Computed values

At the r²SCAN level, titanium nickel boride (Ti₂NiB₂) [No. 127] shows a mean Bader charge (Ti) of 1.47 e, a mean Bader charge (Ni) of -0.62 e and a mean Bader charge (B) of -1.16 e. At the r²SCAN level, ordered YAgSe₁.₅S₀.₅ [No. 8] shows an electron density of states mass of 0.43 m_e, an effective density of conduction states at 300 K of 7.1e+18 per cm³, a distance to the next conduction band of 0.28 eV, a hole mass of 0.60 m_e, a hole density of states mass of 0.58 m_e and an effective density of valence states at 300 K of 1.1e+19 per cm³.